DFT results

We ran PET-OMat-S+D3(BJ) (machine-learned potential) on Zn2SSe (P-4m2) (+0.8% biaxial strain in the (110) plane) and found that its min. optical phonon freq. at Γ (imag. as negative) is 75.96 cm⁻¹.